Relaxed structures from a DFT study of these cases:
- a Si dangling bond (backed by three O) with added Br near the interface of SiO2 on the polar faces of 4H-SiC
- a Si dangling bond (backed by three O) near the interface of SiO2 on the polar faces of 4H-SiC

They can include metastable forms and reference structures, such as a clean host or a free molecule. Learned potentials proposed many of the starting structures, and made any amorphous part.

A periodic cell (BrC91H7O63Si120, charge +1, net moment 1 μB), relaxed in HSE06:
282
Lattice="11.0972 0 0 -0.4268 11.089 0 -0.8096 0.6209 25.9901" pbc="T T T"
C 4.054 4.626 0.513
C 3.163 7.621 0.631
C 7.96 1.044 0.737
C 4.932 1.627 0.656
C 0.961 5.294 0.724
C 6.15 6.859 0.708
C 8.269 9.028 0.708
C 10.847 0.111 0.775
C 1.882 2.379 0.769
C 10.008 3.047 0.799
C 7.027 3.886 0.786
C 9.181 6.063 0.808
C 0.18 8.288 0.811
C 5.301 9.814 0.787
C 2.314 10.559 0.767
Si 3.624 2.893 1.24
Si 2.747 5.85 1.173
Si 5.729 5.127 1.298
Si 4.87 8.084 1.335
Si 1.893 8.818 1.348
Si 7.028 10.325 1.275
Si 1.454 0.659 1.388
Si 6.589 2.172 1.358
Si 0.599 3.575 1.393
Si 8.731 4.315 1.397
Si -0.23 6.587 1.444
Si 7.846 7.323 1.354
Si 9.976 9.499 1.382
Si 4.029 11.04 1.367
Si 9.629 1.362 1.506
C 2.747 5.84 3.127
C 6.592 2.148 3.243
C 3.619 2.894 3.168
C 5.724 5.108 3.199
C 7.874 7.316 3.236
C 4.875 8.07 3.22
C 1.903 8.803 3.236
C 7.032 10.31 3.194
C 4.033 11.033 3.246
C 1.466 0.666 3.267
C 9.6 1.385 3.34
C 0.617 3.606 3.269
C 8.733 4.355 3.268
C -0.223 6.569 3.294
C 9.998 9.519 3.264
Si 5.305 3.386 3.846
Si 2.339 4.124 3.824
Si 4.444 6.34 3.824
Si 6.587 8.572 3.836
Si 6.167 0.427 3.865
Si 3.182 1.177 3.86
Si 0.208 1.894 3.925
Si 8.295 2.631 3.894
Si 10.441 4.842 3.895
Si 7.433 5.593 3.856
Si 1.496 7.072 3.854
Si 9.578 7.804 3.891
Si 3.604 9.306 3.868
Si 0.616 10.025 3.883
Si 8.722 10.749 3.902
C 5.312 3.379 5.745
C 2.344 4.124 5.734
C 7.441 5.594 5.746
C 4.453 6.342 5.727
C 1.495 7.071 5.747
C 6.589 8.564 5.734
C 6.17 0.415 5.755
C 3.185 1.171 5.761
C 0.201 1.895 5.798
C 8.296 2.63 5.772
C 10.443 4.847 5.771
C 9.585 7.805 5.771
C 3.608 9.302 5.761
C 0.622 10.028 5.776
C 8.723 10.752 5.781
Si 1.484 0.666 6.405
Si 9.58 1.393 6.387
Si 6.586 2.135 6.379
Si 3.614 2.89 6.389
Si 0.642 3.626 6.382
Si 8.728 4.359 6.373
Si 5.73 5.109 6.361
Si 2.764 5.841 6.384
Si -0.214 6.576 6.371
Si 7.865 7.325 6.362
Si 4.886 8.064 6.371
Si 1.909 8.795 6.39
Si 10.012 9.529 6.4
Si 7.016 10.275 6.397
Si 4.038 11.024 6.393
C 8.731 4.359 8.249
C 5.726 5.114 8.242
C -0.209 6.583 8.244
C 7.862 7.335 8.235
C 1.481 0.673 8.292
C 9.577 1.392 8.257
C 6.581 2.127 8.26
C 3.615 2.888 8.285
C 0.647 3.63 8.258
C 2.761 5.843 8.279
C 4.888 8.066 8.264
C 1.909 8.798 8.278
C 10.012 9.537 8.281
C 7.014 10.282 8.286
C 4.036 11.023 8.287
Si 6.993 3.858 8.837
Si 9.166 6.117 8.825
Si 7.876 0.918 8.92
Si 4.885 1.652 8.945
Si 1.914 2.402 8.929
Si 10.044 3.106 8.851
Si 4.037 4.608 8.923
Si 1.058 5.347 8.914
Si 6.167 6.832 8.891
Si 3.193 7.566 8.92
Si 0.202 8.301 8.901
Si 8.299 9.047 8.905
Si 5.311 9.784 8.925
Si 2.335 10.523 8.917
Si -0.66 11.267 8.91
C 10.057 3.096 10.709
C 6.983 3.852 10.684
C 9.165 6.126 10.668
C 7.88 0.927 10.825
C 1.912 2.414 10.83
C 4.041 4.612 10.825
C 1.056 5.345 10.818
C 6.168 6.833 10.784
C 3.197 7.57 10.821
C 0.196 8.297 10.785
C 8.296 9.049 10.794
C 5.311 9.787 10.825
C 2.33 10.527 10.8
C -0.666 11.279 10.795
C 4.881 1.654 10.869
Si 8.73 4.362 11.091
Si 1.473 0.681 11.41
Si 5.772 5.099 11.396
Si -0.256 6.565 11.398
Si 7.882 7.304 11.39
Si 1.896 8.803 11.418
Si 10.014 9.548 11.394
Si 7.019 10.285 11.445
Si 9.587 1.431 11.459
Si 6.605 2.172 11.457
Si 3.603 2.908 11.513
Si 0.605 3.627 11.464
Si 2.766 5.848 11.463
Si 4.903 8.064 11.472
Si 4.022 11.003 11.485
C 8.746 4.339 12.812
C 1.481 0.681 13.261
C 5.823 5.086 13.272
C -0.279 6.533 13.292
C 7.906 7.271 13.279
C 1.879 8.798 13.284
C 10.02 9.561 13.255
C 7.023 10.285 13.329
C 9.588 1.456 13.425
C 6.624 2.185 13.382
C 0.567 3.628 13.407
C 2.79 5.862 13.364
C 4.926 8.058 13.41
C 4.022 10.982 13.399
C 3.587 2.929 13.474
Si 10.197 4.797 13.845
Si 7.644 5.44 13.794
Si 9.602 7.817 13.838
Si 8.36 2.887 13.876
Si 4.56 6.302 13.936
Si 1.424 7.077 13.899
Si 0.62 10.049 13.88
Si 8.734 10.779 13.926
Si 6.169 0.438 13.967
Si 3.165 1.15 13.967
Si 0.229 1.876 13.995
Si 5.357 3.424 13.979
Si 6.673 8.532 13.968
Si 3.553 9.217 14.031
Si 2.242 4.205 14.057
C 8.724 4.413 15.129
H 1.261 7.15 15.346
O 9.558 7.946 15.462
O 0.668 10.215 15.52
O 6.048 0.475 15.577
O 2.956 1.022 15.592
O 0.436 1.658 15.649
O 5.54 3.65 15.606
O 4.8 6.163 15.562
O 7.019 8.567 15.592
O 3.296 8.931 15.632
O 8.751 10.521 15.551
O 1.956 4.501 15.663
Si 8.518 9.011 16.124
Si 1.532 0.538 16.219
H 8.71 4.451 16.214
Si 5.165 4.918 16.546
Si 6.236 0.781 17.139
H 10.402 1.726 17.068
Si 2.378 5.128 17.112
O 2.467 6.742 17.098
Si 3.08 8.249 17.106
O 7.454 1.824 17.295
O 3.849 4.529 17.384
O 6.207 5.314 17.717
O 4.559 8.269 17.73
O 8.828 8.952 17.68
O 4.902 1.466 17.765
O 6.135 10.442 17.829
O 1.227 11.482 17.814
O 10.011 1.486 17.917
O 2.069 9.082 18.053
O 1.483 4.578 18.344
Si 8.627 2.148 18.358
O 8.787 3.769 18.459
Si 5.616 9.11 18.596
O 8.962 6.473 18.678
Si 8.426 7.989 18.909
Si 1.479 10.306 18.931
O 6.822 8.109 18.971
Si 4.522 2.218 19.152
O 2.955 2.579 19.246
Si 5.918 5.018 19.314
O 5.428 3.504 19.437
Si 8.76 5.055 19.444
Si 1.833 3.655 19.651
O 0.073 10.019 19.656
O 8.169 1.461 19.751
O 4.917 9.622 19.942
O 7.297 5.144 20.125
O 2.522 10.634 20.144
O 0.484 2.931 20.181
O 4.924 1.192 20.321
Br 4.569 6.39 20.332
O 9.069 8.568 20.256
O 9.841 4.842 20.613
Si 4.064 10.77 20.657
Si -1.002 9.679 20.81
O 2.35 4.536 20.924
Si 8.652 1.144 21.255
Si -0.535 3.557 21.289
O 9.236 10.963 21.293
O 9.49 2.451 21.733
O 1.044 6.645 21.781
O -0.228 8.999 22.063
O 7.33 0.904 22.179
Si 1.607 5.181 22.206
O 4.512 10.648 22.211
O 0.356 4.166 22.519
Si 0.198 7.617 22.757
Si 5.613 11.503 23.049
O 9.965 6.791 23.222
O 2.495 5.436 23.538
O 5.213 1.54 23.833
O 1.149 7.91 24.043
O 8.813 4.464 24.132
O 9.745 2.029 24.336
O 4.155 3.693 24.253
O 5.055 5.996 24.323
O 3.933 8.195 24.283
O 6.676 8.237 24.305
O 2.373 10.119 24.348
O 6.164 10.643 24.292
O -0.006 11.254 24.349
O 2.621 1.59 24.386
O 8.71 10.371 24.358
Si 9.582 5.874 24.483
Si 3.672 5.157 24.613
Si 4.084 2.193 24.754
Si 5.309 7.514 24.827
Si 2.434 8.564 24.767
Si 7.311 9.669 24.839
Si 1.494 11.327 24.912
Si 9.626 11.627 24.899
Si 8.786 3.12 25.062
O -0.11 5.668 25.311
O 7.435 2.143 25.357
O 8.556 6.767 25.377
H 0.991 3.008 25.665
H 6.246 4.493 25.682
H -0.649 8.862 25.707
H 4.463 10.446 25.685
